Calculated properties

Compound; Space group; System; Theory; Remark; Result
In3Ga2PSb4; Imm2; (100) surface, 6.6 Å film; PBEsol; -; surface energy 0.5 J/m2
V₂Te₃; -; bismuth-on-tellurium substitution (site 1 of 3) in a sheet, doped with 8.33% bismuth; BEEF-vdW; -; density of states within about 0.4 eV of the Fermi level 0.613 states/eV per atom
InSb₂Se; -; neutral indium-site vacancy in a sheet, relative to the pure elements, supercell of 36 atoms; PET-OMAD-S (machine-learned potential); -; defect formation energy 1.6 eV
hR24-WB₃; -; phosphorus-on-boron substitution, on 1 of 24 sublattice sites; r2SCAN; -; "lattice constant a 5.246 Å; lattice constant c 9.456 Å; mean distance from the doped site to its 3 nearest neighbours 1.882 Å; change in volume per atom 2.629 %"
Na2ScCrSe4; P2/m; Co substituting for Cr, 1 in 4; r2SCAN; -; "lattice constant a 6.602 Å; lattice constant b 3.858 Å; lattice constant c 7.210 Å; mean distance from the doped site to its 6 nearest neighbours 2.596 Å; change in volume per atom -0.128 %"
TiTa₅C₃; #146; molybdenum-on-tantalum substitution (site 2 of 3), on 1 of 20 sublattice sites; PBEsol; -; density of states within about 0.4 eV of the Fermi level 0.475 states/eV per atom
TaPt₁₄Cu; #123; -; r2SCAN; -; "lattice constant a 5.538 Å; lattice constant c 7.921 Å"
Nb₂CSe₂; #166; -; rVV10; -; bulk modulus 66 GPa
Fe₃Al₂B₂; #65; -; HISS; -; net moment 0.6 μB/atom
Ta₁₃Mo₃; #38; neutral tantalum-site vacancy (site 5 of 7), supercell of 32 atoms, under tantalum-rich conditions; r2SCAN+SOC; doubtful: it includes the strain energy of another functional's geometry; defect formation energy 3.7 eV
Ba3ScFe2O9; P-3m1; neutral O vacancy (next to 1 Fe), 30-atom cell, from the pure elements; r2SCAN+rVV10; -; defect formation energy 1.4 eV
In₅P₃AsSb; #8; neutral phosphorus-site vacancy (site 2 of 3), relative to the pure elements, supercell of 30 atoms; PET-OMAD-S (machine-learned potential); -; defect formation energy 2.1 eV
LuMn₂Ge₂; #139; (100) face, 3.8 Å slab; HSE06; doubtful; work function 4.1 eV
Y₂Zn₂Al; #127; (100) face, 13.8 Å slab; PET-MAD-S 1.6 (machine-learned potential); -; surface energy 1.3 J/m2
MgPbSSe; #187; (112̄0) face, 9.9 Å slab; PBEsol; -; ionization energy 5.1 eV
SrYPt₂P₂; #164; -; r2SCAN; -; "lattice constant a 4.115 Å; lattice constant c 8.386 Å"
Ta₂Pd; #69; (001) face, 12.8 Å slab; r2SCAN+SOC; -; work function 4.9 eV
SrMnSn; #129; neutral tin-site vacancy, supercell of 24 atoms; r2SCAN; -; "mean outward shift of the defect site's first shell of neighbours -0.297 Å; largest shift of a host atom 0.321 Å"
orthorhombic YbCoO₃; -; (100) face, 10.8 Å slab; HSE06; 4f levels left out; calculated band gap 2.8 eV
Pb₂Sn₈Se₅Te₅; #1; neutral lead-site vacancy (next to 5 Se and 1 Te), relative to the pure elements, supercell of 40 atoms; r2SCAN; -; defect formation energy 1.0 eV
Sr₅In₃; #69; tin-on-indium substitution (site 1 of 3), on 1 of 12 sublattice sites; MACE-MPA-0 (machine-learned potential); -; substitution energy -0.7 eV
Mg2Cd2S3Te; P3m1; -; HSE06; -; "lattice constant a 4.220 Å; lattice constant c 13.68 Å; density 3.913 g/cm³; mean distance to the nearest neighbour 2.541 Å; shortest distance between two atoms 2.449 Å"
BaZnTiSe₄; #125; (100) face, 4.1 Å slab; HISS; -; electron affinity 3.1 eV
Ag₅F₆; #12; (010) face, 14.6 Å slab; PBEsol; -; density of states within about 0.2 eV of the Fermi level 0.532 states/eV per atom
Mn₂CoAl; #216; gold-on-cobalt substitution, doped with 12.5% gold; SOGGA11; doubtful: the moment doesn't fit the electron count, so bands are partly filled on this k-mesh; "net spin moment of the cell 17.66 μB; largest spin moment on one atom 2.627 μB"
Ag₂In₂STe₂Se; #5; -; DD-RSH-CAM; -; calculated band gap 1.3 eV
RhAs; -; (100) film, about 11 Å thick, with P for the outermost As; PBEsol; -; density of states within about 0.2 eV of the Fermi level 0.558 states/eV per atom
ZrInSb₂; #38; neutral hydrogen interstitial, relative to the pure elements, supercell of 24 atoms; HSE06; doubtful: it includes the strain energy of another functional's geometry; defect formation energy 0.8 eV
TiVW; #129; (100) face, 9.3 Å slab; HSE06; -; density of states within about 0.2 eV of the Fermi level 0.742 states/eV per atom
tetragonal PtS; -; tin-on-platinum substitution, on 1 of 16 sublattice sites; BEEF-vdW; -; substitution energy 0.5 eV
Ta₂Pt₉Ag; #123; neutral platinum-site vacancy (site 3 of 4), relative to the pure elements, supercell of 24 atoms; PBEsol; -; defect formation energy 2.1 eV
ZrAuGa; P3m1; neutral Au-on-Zr antisite, 54-atom cell; r2SCAN-L; -; density of states within about 0.4 eV of the Fermi level 0.377 states/eV per atom